Computed values

crystal & case & functional & remark & result \\
\hline
gaseous RuCl2(OH) & name: dichloro(hydroxo)ruthenium & ωB97X-D3(BJ) & a ground state's spin is unsure & highest Hirshfeld spin population among the chlorine atoms 0.22; Hirshfeld spin population on the hydroxo ligand 0.23 \\
gaseous MoCl3(OiPr)⁻ & quartet, anion of: trichloro(isopropoxo)molybdenum & ωB97X-D3(BJ) & - & highest Hirshfeld spin population among the chlorine atoms 0.14; Hirshfeld fragment spin of the propan-2-olato ligand 0.12 \\
gaseous TiCl3Br⁺ & doublet, cation of: bromotrichlorotitanium & ωB97X-D3(BJ) & - & highest Hirshfeld spin population among the chlorine atoms 0.31; spin population (Hirshfeld) of the bromine atom 0.71 \\
gaseous SnCl3(OEt)⁺ & doublet, cation of: trichloro(ethoxo)tin & ωB97X-D3(BJ) & the ion is at best metastable & highest Hirshfeld spin population among the chlorine atoms 0.01; Hirshfeld spin population on the ethoxy ligand 0.98 \\